* gaseous GaF3(thf), name: trifluoro(tetrahydrofuran)gallium: ωB97M-V//ωB97X-D3(BJ) proportion of Ga 4s character in the extra electron's orbital at the fragmented anion geometry 45 %, proportion of Ga 4p character in the extra electron's orbital at the fragmented anion geometry 25 %, proportion of F 2p character in the extra electron's orbital at the fragmented anion geometry 23 %, portion of the attached electron's MO in the fragmented anion not spanned by the occupied free-atom shells 6 %, ⟨r²⟩^(1/2) of the extra electron's orbital in the dissociated anion 1.7 Å